Calculated properties

α-quartz SiO<sub>2</sub>, nearest-neighbor Cu<sub>i</sub>–Hf<sub>Si</sub> pair, charge 0, spin 1/2, about C1 symmetry, nucleus: Cu with 2 O at 2.14 to 2.17 Å and 1 Hf at 2.61 Å, part of the defect and with the most spin; HSE06 (remark: not checked against measurements; this charge is never the stable one); ⁶³Cu quadrupole coupling constant C<sub>Q</sub> 18.4 MHz; quadrupole asymmetry parameter 0.79